Simulation summary

r²SCAN predicts that Ga8Pt3Y3 in C2/m, #12 has a partial DOS of Y 4d states at EF per eV and Y atom of 0.49, a partial DOS of Pt 5d states at EF per eV and Pt atom of 0.18, a partial DOS of Ga 4s states at EF per eV and Ga atom of 0.036 and a partial DOS of Ga 4p states at EF per eV and Ga atom of 0.21. r²SCAN gives Au5Ba4Sr in P4/mmm, #123 a partial DOS of Ba 5d states at EF per eV and Ba atom of 1.07, a partial DOS of Sr 4d states at EF per eV and Sr atom of 0.79 and a partial DOS of Au 5d states at EF per eV and Au atom of 0.054. r²SCAN predicts that TiSb in P213 has a partial DOS of Ti 3d states at EF per eV and Ti atom of 0.89, a partial DOS of Sb 5s states at EF per eV and Sb atom of 0.011 and a partial DOS of Sb 5p states at EF per eV and Sb atom of 0.10. r2SCAN+rVV10 gives La6BiTe5 in C2/m a partial DOS of La 5d states at EF per eV and La atom of 0.87, a partial DOS of La 4f states at EF per eV and La atom of 0.20, a partial DOS of Bi 6s states at EF per eV and Bi atom of 0.004, a partial DOS of Bi 6p states at EF per eV and Bi atom of 0.12, a partial DOS of Te 5s states at EF per eV and Te atom of 0.004 and a partial DOS of Te 5p states at EF per eV and Te atom of 0.065. r²SCAN predicts that ZrTi2NiPd3As4 in Pm has a partial DOS of Zr 4d states at EF per eV and Zr atom of 0.18, a partial DOS of Ti 3d states at EF per eV and Ti atom of 0.40, a partial DOS of Ni 3d states at EF per eV and Ni atom of 0.19, a partial DOS of Pd 4d states at EF per eV and Pd atom of 0.073, a partial DOS of As 4s states at EF per eV and As atom of 0.004 and a partial DOS of As 4p states at EF per eV and As atom of 0.072. r²SCAN gives Y2Rh5SiB2 in P4/mbm a partial DOS of Y 4d states at EF per eV and Y atom of 0.13, a partial DOS of Rh 4d states at EF per eV and Rh atom of 0.22, a partial DOS of Si 3p states at EF per eV and Si atom of 0.12 and a partial DOS of B 2p states at EF per eV and B atom of 0.11. r²SCAN predicts that NbCuGa in Amm2 has a partial DOS of Nb 4d states at EF per eV and Nb atom of 0.67, a partial DOS of Cu 3d states at EF per eV and Cu atom of 0.13, a partial DOS of Ga 4s states at EF per eV and Ga atom of 0.016 and a partial DOS of Ga 4p states at EF per eV and Ga atom of 0.14. r²SCAN gives Ca3Ag11 in Immm a partial DOS of Ca 3d states at EF per eV and Ca atom of 0.34 and a partial DOS of Ag 4d states at EF per eV and Ag atom of 0.032. r²SCAN predicts that Au4HfIn in C2/m, #12 has a partial DOS of Hf 5d states at EF per eV and Hf atom of 0.41, a partial DOS of Au 5d states at EF per eV and Au atom of 0.034, a partial DOS of In 5s states at EF per eV and In atom of 0.071 and a partial DOS of In 5p states at EF per eV and In atom of 0.12. r²SCAN predicts that BiRh2Sn in P-6m2, #187 has a partial DOS of Rh 4d states at EF per eV and Rh atom of 0.47, a partial DOS of Sn 5s states at EF per eV and Sn atom of 0.045, a partial DOS of Sn 5p states at EF per eV and Sn atom of 0.30, a partial DOS of Bi 6s states at EF per eV and Bi atom of 0.048 and a partial DOS of Bi 6p states at EF per eV and Bi atom of 0.38. r²SCAN gives Cu5ZnP in P4/mmm a partial DOS of Cu 3d states at EF per eV and Cu atom of 0.14, a partial DOS of Zn 3d states at EF per eV and Zn atom of 0.004 and a partial DOS of P 3p states at EF per eV and P atom of 0.51. r²SCAN predicts that In5Rh6Ti in Cmmm, #65 has a partial DOS of Ti 3d states at EF per eV and Ti atom of 0.52, a partial DOS of Rh 4d states at EF per eV and Rh atom of 0.37, a partial DOS of In 5s states at EF per eV and In atom of 0.024 and a partial DOS of In 5p states at EF per eV and In atom of 0.16. r²SCAN gives Hf2NSnZr in Cmcm, #63 a partial DOS of Hf 5d states at EF per eV and Hf atom of 0.58, a partial DOS of Zr 4d states at EF per eV and Zr atom of 0.71, a partial DOS of Sn 5s states at EF per eV and Sn atom of 0.016, a partial DOS of Sn 5p states at EF per eV and Sn atom of 0.18 and a partial DOS of N 2p states at EF per eV and N atom of 0.056. r²SCAN gives CaIn5Pd6 in Cmmm, #65 a partial DOS of Ca 3d states at EF per eV and Ca atom of 0.23, a partial DOS of Pd 4d states at EF per eV and Pd atom of 0.19, a partial DOS of In 5s states at EF per eV and In atom of 0.071 and a partial DOS of In 5p states at EF per eV and In atom of 0.33. r²SCAN gives C2Fe17Y2 in C2/m, #12 a partial DOS of Y 4d states at EF per eV and Y atom of 0.43, a partial DOS of Fe 3d states at EF per eV and Fe atom of 0.37 and a partial DOS of C 2p states at EF per eV and C atom of 0.58. r²SCAN gives GaNbZn in P4/nmm, #129 a partial DOS of Nb 4d states at EF per eV and Nb atom of 0.40, a partial DOS of Zn 3d states at EF per eV and Zn atom of 0.006, a partial DOS of Ga 4s states at EF per eV and Ga atom of 0.007 and a partial DOS of Ga 4p states at EF per eV and Ga atom of 0.050. r²SCAN gives PdPtV6 in Pm-3, #200 a partial DOS of V 3d states at EF per eV and V atom of 1.06, a partial DOS of Pd 4d states at EF per eV and Pd atom of 0.41 and a partial DOS of Pt 5d states at EF per eV and Pt atom of 0.33. r²SCAN predicts that InNp2Pd2 in P4/mbm, #127 has a partial DOS of Np 6d states at EF per eV and Np atom of 0.52, a partial DOS of Np 5f states at EF per eV and Np atom of 0.35, a partial DOS of Pd 4d states at EF per eV and Pd atom of 0.093, a partial DOS of In 5s states at EF per eV and In atom of 0.024 and a partial DOS of In 5p states at EF per eV and In atom of 0.45. r²SCAN gives Cu2GaHf in Fm-3m, #225 a partial DOS of Cu 3d states at EF per eV and Cu atom of 0.071, a partial DOS of Hf 5d states at EF per eV and Hf atom of 0.58, a partial DOS of Ga 4s states at EF per eV and Ga atom of 0.012 and a partial DOS of Ga 4p states at EF per eV and Ga atom of 0.17. r²SCAN gives Ge2Ni3 in Pnma, #62 a partial DOS of Ni 3d states at EF per eV and Ni atom of 0.65, a partial DOS of Ge 4s states at EF per eV and Ge atom of 0.045 and a partial DOS of Ge 4p states at EF per eV and Ge atom of 0.33. r²SCAN gives Ag2Se2Yb in P-3m1, #164 a partial DOS of Ag 4d states at EF per eV and Ag atom of 0.002, a partial DOS of Yb 5d states at EF per eV and Yb atom of 0.005, a partial DOS of Yb 4f states at EF per eV and Yb atom of 1.47 and a partial DOS of Se 4p states at EF per eV and Se atom of 0.013. r²SCAN gives Ca3Ge2In3Pt in P-62m, #189 a partial DOS of Ca 3d states at EF per eV and Ca atom of 0.18, a partial DOS of Pt 5d states at EF per eV and Pt atom of 0.074, a partial DOS of In 5s states at EF per eV and In atom of 0.046, a partial DOS of In 5p states at EF per eV and In atom of 0.26, a partial DOS of Ge 4s states at EF per eV and Ge atom of 0.006 and a partial DOS of Ge 4p states at EF per eV and Ge atom of 0.29. r²SCAN gives CoCr2Pd9 in P4/mmm, #123 a partial DOS of Cr 3d states at EF per eV and Cr atom of 1.36, a partial DOS of Co 3d states at EF per eV and Co atom of 1.66 and a partial DOS of Pd 4d states at EF per eV and Pd atom of 1.05. r²SCAN gives ScCoSb in P-62m a partial DOS of Sc 3d states at EF per eV and Sc atom of 0.23, a partial DOS of Co 3d states at EF per eV and Co atom of 0.21, a partial DOS of Sb 5s states at EF per eV and Sb atom of 0.003 and a partial DOS of Sb 5p states at EF per eV and Sb atom of 0.040. r²SCAN predicts that Fe4Co3 in R3m has a partial DOS of Fe 3d states at EF per eV and Fe atom of 0.30 and a partial DOS of Co 3d states at EF per eV and Co atom of 0.44. r²SCAN gives ScGa7 in Fm-3m a partial DOS of Sc 3d states at EF per eV and Sc atom of 0.84, a partial DOS of Ga 4s states at EF per eV and Ga atom of 0.14 and a partial DOS of Ga 4p states at EF per eV and Ga atom of 0.33. r²SCAN gives CPdZr3 in Cmcm, #63 a partial DOS of Zr 4d states at EF per eV and Zr atom of 0.65, a partial DOS of Pd 4d states at EF per eV and Pd atom of 0.18 and a partial DOS of C 2p states at EF per eV and C atom of 0.094. r²SCAN predicts that Ba2Ga2Ge2As in C2/m has a partial DOS of Ba 5d states at EF per eV and Ba atom of 0.30, a partial DOS of Ga 4s states at EF per eV and Ga atom of 0.13, a partial DOS of Ga 4p states at EF per eV and Ga atom of 0.27, a partial DOS of Ge 4s states at EF per eV and Ge atom of 0.049, a partial DOS of Ge 4p states at EF per eV and Ge atom of 0.29 and a partial DOS of As 4s states at EF per eV and As atom of 0.071. r2SCAN+rVV10 gives Ce3Rb4S8Th in R-3m, #166 a partial DOS of Ce 5d states at EF per eV and Ce atom of 0.72, a partial DOS of Ce 4f states at EF per eV and Ce atom of 1.85, a partial DOS of Th 6d states at EF per eV and Th atom of 1.07, a partial DOS of Th 5f states at EF per eV and Th atom of 0.20 and a partial DOS of S 3p states at EF per eV and S atom of 0.048. r2SCAN+rVV10 gives Zr3NbSe8 in R-3m a partial DOS of Zr 4d states at EF per eV and Zr atom of 0.27, a partial DOS of Nb 4d states at EF per eV and Nb atom of 1.27 and a partial DOS of Se 4p states at EF per eV and Se atom of 0.093. r²SCAN predicts that Ge2HfPt7 in I4/mmm, #139 has a partial DOS of Hf 5d states at EF per eV and Hf atom of 0.18, a partial DOS of Pt 5d states at EF per eV and Pt atom of 0.18, a partial DOS of Ge 4s states at EF per eV and Ge atom of 0.045 and a partial DOS of Ge 4p states at EF per eV and Ge atom of 0.22. r²SCAN predicts that F2NaO2Re in Cmcm, #63 has a partial DOS of Re 5d states at EF per eV and Re atom of 0.79, a partial DOS of O 2p states at EF per eV and O atom of 0.17 and a partial DOS of F 2p states at EF per eV and F atom of 0.033.